DFT results

When orthorhombic Zr2PbBaO6 [#25] (+1% biaxial strain in the (001) plane) is calculated with PW91, the calculated VBM–CBM gap is 3.14 eV.
We ran PBE on tetragonal PbBe2LiGe [#129] and found that its calculated VBM–CBM gap is 0.00 eV.